First-principles data

gas-phase reaction BBr3(SMe2) → BBr3 + Me2S; a collision-limit estimate on CCSD(T)//PBE0-D3(BJ) (remark: not checked against measurements); upper bound on log10(k∞/s⁻¹) at 200 °C 9.4; upper bound on log10(k∞/s⁻¹) at 300 °C 11.0; upper bound on log10(k∞/s⁻¹) at 400 °C 12.1
gas-phase reaction Si(NMe2)3(NEtMe) → Si(NMe2)3 + NEtMe; a collision-limit estimate on ωB97M(2)//PBE0-D3(BJ) (remark: not checked against measurements); upper bound on log10(k∞/s⁻¹) at 200 °C -24.8; upper bound on log10(k∞/s⁻¹) at 300 °C -16.7; upper bound on log10(k∞/s⁻¹) at 400 °C -11.1
gas-phase reaction Ge(acac)2 → Ge(acac) + acac, acac: acetylacetonato; a collision-limit estimate on ωB97M(2)//PBE0-D3(BJ) (remark: not checked against measurements); upper bound on log10(k∞/s⁻¹) at 200 °C -18.4; upper bound on log10(k∞/s⁻¹) at 300 °C -11.6; upper bound on log10(k∞/s⁻¹) at 400 °C -6.8
the gas-phase reaction B(NH2)2(NMe2) → B(NH2)2 + NMe2; a collision-limit estimate on ωB97M(2)//PBE0-D3(BJ) (remark: not checked against measurements); upper bound on log10(k∞/s⁻¹) at 200 °C -32.7; upper bound on log10(k∞/s⁻¹) at 300 °C -23.7; upper bound on log10(k∞/s⁻¹) at 400 °C -17.3
gas-phase reaction Nb(nPr)F4 → NbF4 + nPr; a collision-limit estimate on ωB97M-V//PBE0-D3(BJ) (remark: not checked against measurements); upper bound on log10(k∞/s⁻¹) at 200 °C -3.8; upper bound on log10(k∞/s⁻¹) at 300 °C 0.4; upper bound on log10(k∞/s⁻¹) at 400 °C 3.3
gas-phase reaction Co(iPr-amd)2 → Co(iPr-amd) + iPr-amd, iPr-amd: N,N'-diisopropylacetamidinato; a collision-limit estimate on ωB97M(2)//PBE0-D3(BJ) (remark: not checked against measurements); upper bound on log10(k∞/s⁻¹) at 200 °C -24.0; upper bound on log10(k∞/s⁻¹) at 300 °C -16.2; upper bound on log10(k∞/s⁻¹) at 400 °C -10.6
gas-phase reaction Hf(CH2Ph)Cl3 → HfCl3 + CH2Ph; a collision-limit estimate on PBE0-D3(BJ) (remark: not checked against measurements); upper bound on log10(k∞/s⁻¹) at 200 °C -11.1; upper bound on log10(k∞/s⁻¹) at 300 °C -5.8; upper bound on log10(k∞/s⁻¹) at 400 °C -2.1
gas-phase reaction SiH3(iPr) → SiH3 + iPr; a collision-limit estimate on ωB97M-V//PBE0-D3(BJ) (remark: not checked against measurements); upper bound on log10(k∞/s⁻¹) at 200 °C -18.7; upper bound on log10(k∞/s⁻¹) at 300 °C -12.1; upper bound on log10(k∞/s⁻¹) at 400 °C -7.5
gas-phase reaction SiH3I → SiH3 + I; a collision-limit estimate on ωB97M-V//PBE0-D3(BJ) (remark: not checked against measurements); upper bound on log10(k∞/s⁻¹) at 200 °C -16.7; upper bound on log10(k∞/s⁻¹) at 300 °C -10.9; upper bound on log10(k∞/s⁻¹) at 400 °C -6.9
the gas-phase reaction SbEtCl2 → SbCl2 + Et; a collision-limit estimate on ωB97M(2)//PBE0-D3(BJ) (remark: not checked against measurements); upper bound on log10(k∞/s⁻¹) at 200 °C -7.1; upper bound on log10(k∞/s⁻¹) at 300 °C -2.5; upper bound on log10(k∞/s⁻¹) at 400 °C 0.8
the gas-phase reaction SnH2(C2H4) → SnH2 + C2H4; a collision-limit estimate on PBE0-D3(BJ) (remark: not checked against measurements); upper bound on log10(k∞/s⁻¹) at 200 °C 9.7; upper bound on log10(k∞/s⁻¹) at 300 °C 10.9; upper bound on log10(k∞/s⁻¹) at 400 °C 11.7
the gas-phase reaction Ga(NMe2)(OH)2 → Ga(OH)2 + NMe2; a collision-limit estimate on ωB97M(2)//PBE0-D3(BJ) (remark: not checked against measurements); upper bound on log10(k∞/s⁻¹) at 200 °C -15.2; upper bound on log10(k∞/s⁻¹) at 300 °C -9.2; upper bound on log10(k∞/s⁻¹) at 400 °C -5.1
gas-phase reaction GaMe(NH2)2 → GaMe(NH2) + NH2; a collision-limit estimate on CCSD(T)//PBE0-D3(BJ) (remark: not checked against measurements; a structure keeps a stray imaginary mode); upper bound on log10(k∞/s⁻¹) at 200 °C -24.4; upper bound on log10(k∞/s⁻¹) at 300 °C -17.1; upper bound on log10(k∞/s⁻¹) at 400 °C -11.9
gas-phase reaction AlBr3(CO) → AlBr3 + CO; a collision-limit estimate on PBE0-D3(BJ) (remark: not checked against measurements); upper bound on log10(k∞/s⁻¹) at 200 °C 11.4; upper bound on log10(k∞/s⁻¹) at 300 °C 12.4; upper bound on log10(k∞/s⁻¹) at 400 °C 13.1
gas-phase reaction GeCl3(NiPr2) → GeCl3 + NiPr2; a collision-limit estimate on ωB97M-V//PBE0-D3(BJ) (remark: not checked against measurements); upper bound on log10(k∞/s⁻¹) at 200 °C -12.1; upper bound on log10(k∞/s⁻¹) at 300 °C -6.5; upper bound on log10(k∞/s⁻¹) at 400 °C -2.6
gas-phase reaction Si(OH)3 → Si(OH)2 + OH; a collision-limit estimate on r2SCAN-D4//PBE0-D3(BJ) (remark: not checked against measurements); upper bound on log10(k∞/s⁻¹) at 200 °C -21.6; upper bound on log10(k∞/s⁻¹) at 300 °C -14.9; upper bound on log10(k∞/s⁻¹) at 400 °C -10.2